KEuSiS4 (P2_1/m) was studied in r²SCAN, where its heat of formation equals -1.5 eV per atom.
Within r2SCAN+U, BaCoF4 (I4/mcm) is found to have a heat of formation of -3.2 eV per atom.
Pb2SbBr (R-3m) was studied in r2SCAN+rVV10, where its heat of formation equals -0.4 eV per atom.
Tl2HgNpBr6 (R3) was studied in r2SCAN+rVV10, where its heat of formation equals -1.1 eV per atom.
MgIn (R-3m) was studied in r²SCAN, where its heat of formation equals -0.1 eV per atom.
KMgGaF6 (Imma) was studied in r²SCAN, where its heat of formation equals -3.3 eV per atom.
C10H11BrO2 (P21) was studied in r2SCAN+rVV10, where its heat of formation equals -0.2 eV per atom.
C14H14CoN2O4 (P-1) was studied in r2SCAN+rVV10, where its heat of formation equals -0.3 eV per atom.
Ni3OF5 (Amm2) was studied in r2SCAN+U, where its heat of formation equals -2.0 eV per atom.
Within r²SCAN, Pt3AlB (R-3c) is found to have a heat of formation of -0.6 eV per atom.
Mg2Ag6Zn (P4_2/mnm) was studied in r²SCAN, where its heat of formation equals -0.1 eV per atom.
Within r²SCAN, KEu(SO4)2·H2O (P2_1/c) is found to have a heat of formation of -1.9 eV per atom.
CaIrSi (Pnma) was studied in r²SCAN, where its heat of formation equals -0.8 eV per atom.
Within r²SCAN, NbGe (Cmcm) is found to have a heat of formation of -0.4 eV per atom.
Sr2Ca2In2N (I4_1/amd) was studied in r²SCAN, where its heat of formation equals -0.7 eV per atom.
Within r2SCAN+U, AcCo2O6 (C2/m) is found to have a heat of formation of -1.7 eV per atom.
Within r²SCAN, MnAgZn6 (P4/mmm) is found to have a heat of formation of 0.0 eV per atom.
YAuSi (P-6m2) was studied in r²SCAN, where its heat of formation equals -0.9 eV per atom.
Within r2SCAN+rVV10, LaSnTe3 (C2/m) is found to have a heat of formation of -1.0 eV per atom.
K2LaCeS4 (P2/m) was studied in r2SCAN+rVV10, where its heat of formation equals -2.2 eV per atom.
Within r²SCAN, LiPbBiF8 (I-4) is found to have a heat of formation of -2.5 eV per atom.
Within r2SCAN+rVV10, La8Sb3Te4S (R-3m) is found to have a heat of formation of -1.8 eV per atom.
La5AsTe5 (C2/m) was studied in r2SCAN+rVV10, where its heat of formation equals -1.8 eV per atom.
Within r²SCAN, WCr4Ga (F-43m) is found to have a heat of formation of 0.2 eV per atom.
MgNiAs2O7 (P2_1/c) was studied in r2SCAN+U, where its heat of formation equals -1.8 eV per atom.
TlScS2 (R-3m) was studied in r²SCAN, where its heat of formation equals -1.6 eV per atom.
Nb2Fe2BiSb (Pm) was studied in r²SCAN, where its heat of formation equals 0.0 eV per atom.
Sr2NpZrO6 (C2/m) was studied in r²SCAN, where its heat of formation equals -3.5 eV per atom.
Mn2Nb2O7 (C2/m) was studied in r2SCAN+U, where its heat of formation equals -2.7 eV per atom.
NaScCl4 (C2/c) was studied in r2SCAN+rVV10, where its heat of formation equals -2.4 eV per atom.
Within r2SCAN+rVV10, C6H10Cl2N2 (P-1) is found to have a heat of formation of -0.3 eV per atom.
KCu2VSe4 (Ama2) was studied in r²SCAN, where its heat of formation equals -0.8 eV per atom.